Computed values

- C2H8Br3CdN in P21/c: r2SCAN+SOC E$_{g}$ (r2SCAN+SOC) 3.99 eV